Calculated properties

## ordered AgHgScTe0.5S2.5 (space group P1)
PET-OMAD-S (machine-learned potential) results
frequency of the lowest Γ-point optical mode (negative values denote imaginary frequencies): 21.53 cm⁻¹

## barium digermanide (space group R-3m)
DFT (PBEsol) results
enthalpy of formation: -0.45 eV atom⁻¹